1. tetragonal TiNaK2OF5 [I4mm, tetragonal], (100) surface plane, 8.8 Å film: HSE06 electron affinity 2.17 eV
2. trigonal Sn4InCu2Au [P-3m1, trigonal], (10-10) surface plane, 11.3 Å film: HSE06 calculated band gap 0.00 eV
3. monoclinic SnSi2Ge3 [C2/m, monoclinic], (100) surface plane, 17.2 Å film, hydrogen-capped: SevenNet-0 (machine-learned potential) surface energy relative to the bulk and H2 molecules 0.408 J/m²
4. ZrPtGe [Pnma], (010) surface, 5.9 Å film: PBEsol surface energy 2.24 J/m²